Calculations on a free-standing (111) slab of monoclinic (P21/c) HfO<sub>2</sub> with 8 cation layers (after in-plane lattice relaxation, areas referred to the as-cut slab, bare surfaces) with one-shot HSE06 on r²SCAN+rVV10 orbitals and geometries (remark: not checked against measurements) yield a specific surface energy (mean of both faces) of 1.31 J/m^2 and a relative energy with the bulk monoclinic (P21/c) phase set to zero of 249.1 meV per cation.

Calculations on a free-standing (100) slab of monoclinic (P21/c) ZrO<sub>2</sub> with 6 cation layers (2 HCl(ads) per side per cell, cell area 28 Å²) with r²SCAN+rVV10 (remark: not checked against measurements) yield a specific surface energy (mean of both faces, relative to the crystal and free HCl at 0 K) of -0.24 J/m^2, a formation energy relative to monoclinic P21/c bulk and gas-phase HCl at 0 K of -68.4 meV per cation and a total-energy change on adsorption per HCl added to the pristine slab (negative if stabilizing) of -1.891 eV.

With r²SCAN+rVV10, we obtain for a freestanding (110)-oriented tetragonal Hf<sub>0.5</sub>Zr<sub>0.5</sub>O<sub>2</sub> (P42/nmc) thin film with a thickness of 6 cation layers (indexed using lattice parameters 3.6, 3.6 and 5.2 Å, alternating planes of hafnium and zirconium, uptake of 1 H<sub>2</sub>O per 26 Å² cell on each face) (remark: this method missed its lab check; it may have no barrier to the lower form; only metastable) a specific surface energy (mean of both faces, relative to the crystal and free H2O at 0 K) of 0.91 J/m^2 and a total-energy change on adsorption per H<sub>2</sub>O added to the pristine slab (negative if stabilizing) of -2.095 eV.

Calculations on an unsupported ultrathin film of rutile-phase TiO<sub>2</sub> (P42/mnm) consisting of 4 cation planes parallel to (110) (after in-plane lattice relaxation, areas referred to the as-cut slab, bare surfaces) with HSE06 on r²SCAN+rVV10 geometries (remark: not checked against measurements) yield a specific surface energy (mean of both faces) of 0.46 J/m^2 and an abs(E<sub>vac</sub>(top face) − E<sub>vac</sub>(bottom face)) of 0.00 eV.

Calculations on the (101) surface of Rh2Si (Pnma) (outer planes as cut: Rh/Si/Si/Rh at depths of 0.0/0.2/1.3/1.5 Å, axes: 5.5 × 3.9 × 7.4 Å) with optB88-vdW//rev-vdW-DF2 (remark: not checked against measurements) yield a specific surface energy (at mid-range chemical potentials) of 2.32 J/m^2.

Calculations on an unsupported monoclinic θ-Al<sub>2</sub>O<sub>3</sub>(001) film (C2/m, 6 cation layers) (indexed on a 11.8 × 2.9 × 5.6 Å cell, 2×1 cell, with 2 × (O replaced by NH) on each face per 34 Å² cell) with one-shot HSE06 on r²SCAN+rVV10 orbitals and geometries (remark: not checked against measurements) yield a specific surface energy (mean of both faces, relative to the crystal and free NH3 and H2O at 0 K) of 2.50 J/m^2, an energy relative to the bulk α (corundum, R-3c) phase and free NH3 and H2O at 0 K of 489.8 meV per cation, an energy of the crystal that it was cut from relative to the bulk α (corundum, R-3c) phase of 45.1 meV per cation and a reaction energy ΔE per replacement of O with NH on the pristine film, consuming NH<sub>3</sub> and releasing H<sub>2</sub>O (negative if favourable) of 0.160 eV.